| Crystal | System | Functional | Remark | pre-reactive complex energy relative to the separated reactants (free molecule and empty glass) [eV] |
|---|---|---|---|---|
| amorphous-phase ZnSnO3 | reaction Zn-O + NH3 → Zn-NH2 + H-O of one molecule with one Zn-O bond, for one 2.01 Å bond chosen for a low-energy transition state, attacked Zn bonded to 4 O, leaving O bonded to 2 Sn and 1 Zn at 98° and 132° to that bond | PBE0-D3(BJ) on r2SCAN+rVV10 geometries | not checked against measurements; a learned potential made the glass; other bonds change too; the search is unsure in glasses with a metal; the energy may include a settling of the glass | -0.01 |
| amorphous silicon nitride with excess silicon and 13 at.% incorporated H (SiN:H, simulated as Si52N56H16) | reaction Si-N + HCl → Si-Cl + H-N of one molecule with one Si-N bond, cleavage of one typical 1.75 Å bond between the attacked Si (bonded to 1 H, 3 N) and N (bonded to 3 Si, at 108° and 133° to the cleaved bond) | r2SCAN on r2SCAN+rVV10 geometries | not checked against measurements; the glass is a bond-switching model | 1.53 |
| amorphous-phase GeO2 | reaction Ge-O + NH3 → Ge-NH2 + H-O of one molecule with one Ge-O bond, representative scissile bond of 1.77 Å, attacked Ge center 4-fold coordinated by O, departing O 2-fold by Ge with a bond angle of 113° | rev-vdW-DF2 on r2SCAN+rVV10 geometries | not checked against measurements; a learned potential made the glass; other bonds change too | -1.15 |
| Si22C22O33H66 model of organosilicate glass (SiCOH) with a methyl-to-silicon ratio of 1 | reaction Si-O + CH3OH → Si-OCH3 + H-O of one molecule with one Si-O bond, for one 1.64 Å Si–O bond selected for low transition-state energy, attacked Si coordinated by 3 O and 1 C, leaving O by 2 Si, Si–O–Si angle 127° | r2SCAN+rVV10 | not checked against measurements; the glass is a bond-switching model | -0.58 |
| borophosphosilicate glass (BPSG) with 3 B and 2 P atoms per 14 Si atoms (Si28B6P4O75 cell) | reaction B-O + CH3OH → B-OCH3 + H-O of one molecule with one B-O bond, single reaction site chosen for low E_product, 1.35 Å bond, first shell of attacked B: 3 O, of leaving O: 1 B and 1 Si, θ(B–O–Si) = 155° | r2SCAN on r2SCAN+rVV10 geometries | not checked against measurements; the glass is a bond-switching model | -0.35 |
| amorphous-phase TeO2 | reaction Te-O + H2O → Te-OH + H-O of one molecule with one Te-O bond, representative scissile bond of 2.13 Å, attacked Te center 4-fold coordinated by O, departing O 2-fold by Te with a bond angle of 132° | PBE0-D3(BJ) on r2SCAN+rVV10 geometries | not checked against measurements; a learned potential made the glass; other bonds change too | -0.24 |
| SiOₓ (amorphous, x = 1.5, cell formula Si44O66) | reaction Si-O + H2 → Si-H + H-O of one molecule with one Si-O bond, single typical bond, r = 1.62 Å, nearest neighbors 3 O + 1 Si for the attacked Si and 2 Si for the leaving O, θ(Si–O–Si) = 148° | r2SCAN on r2SCAN+rVV10 geometries | not checked against measurements; the glass is a bond-switching model | 0.05 |
| amorphous-phase LaAlO3 | reaction La-O + H2 → La-H + H-O of one molecule with one La-O bond, for one 2.64 Å bond chosen as representative, with 7 O around the La under attack and 2 Al plus 1 La around the leaving O, at 92° and 113° to the bond | PBE0-D3(BJ) on r2SCAN+rVV10 geometries | not checked against measurements; a learned potential made the glass; other bonds change too; the search is unsure in glasses with a metal | 0.11 |
| amorphous-phase GeS2 | reaction Ge-S + H2S → Ge-SH + H-S of one molecule with one Ge-S bond, representative scissile bond of 2.26 Å, attacked Ge center 4-fold coordinated by S, departing S 2-fold by Ge with a bond angle of 82° | PBE0-D3(BJ) on r2SCAN+rVV10 geometries | not checked against measurements; a learned potential made the glass | 0.67 |
| SiOₓ (amorphous, x = 1.75, cell formula Si40O70) | reaction Si-O + HBr → Si-Br + H-O of one molecule with one Si-O bond, attack on Si bonded to 3 O and 1 Si, at one 1.63 Å bond chosen for a low-energy TS, the leaving O linking 2 Si at 129° | rev-vdW-DF2 on r2SCAN+rVV10 geometries | not checked against measurements; the glass is a bond-switching model | -0.36 |
| amorphous Al2SiO5 | reaction Si-O + H2 → Si-H + H-O of one molecule with one Si-O bond, at one 1.62 Å bond picked as typical, with the attacked Si bonded to 5 O, and the leaving O to 1 Si and 2 Al at angles of 93° and 132° to the bond | PBE0-D3(BJ) on r2SCAN+rVV10 geometries | not checked against measurements; a learned potential made the glass; the search is unsure in glasses with a metal | 0.15 |
| amorphous-phase Y2Si2O7 | reaction Si-O + NH3 → Si-NH2 + H-O of one molecule with one Si-O bond, one site chosen for a low-lying TS, bond length 1.61 Å, attacked Si neighbors: 4 O, leaving O neighbors: 1 Si + 2 Y, angles to the bond: 120°, 130° | rev-vdW-DF2 on r2SCAN+rVV10 geometries | not checked against measurements; a learned potential made the glass; other bonds change too; the search is unsure in glasses with a metal | -0.60 |